Zn + NCO dissociation channel of the isolated Zn(NCO) molecule / PBE0-D3(BJ)//ωB97X-D3(BJ) (remark: not checked against measurements) / bond dissociation energy at 0 K 1.99 eV